r2SCAN predicts that a (10-10) slab of NbC (P6_3/mmc, No. 194) has a surface energy σ of 2.1 J/m2. In experiments on NbC (Fm-3m), the mean surface energy is 2.35 J/m².

r2SCAN predicts that the (211) surface of La3YW4B16 (Pm) (remark: may be polar) has a surface energy σ of 2.3 J/m2.

r²SCAN+rVV10 predicts that a (0001) slab of LiPbAt3 (P3m1, No. 156) has a surface energy σ of 0.1 J/m2.

r2SCAN gives a (10-10) slab of CaAs2O6 (P6_3/mcm, No. 193) a surface energy σ of 1.1 J/m2.